DFT results

With HSE, we obtain for Cl on O's site in amorphous InGaZnO4 (cooled at 3 K/ps) (mean over sites) (remark: a learned potential made the glass; not checked against measurements) an O-vacancy filling reaction energy vs. ½Cl2 (q_empty = 0, q_filled = +1, EF at CBM, favorable below zero) of -1.63 eV and an O-vacancy filling reaction energy vs. ½Cl2 (q_empty = +2, q_filled = +1, EF at CBM, favorable below zero) of -1.70 eV.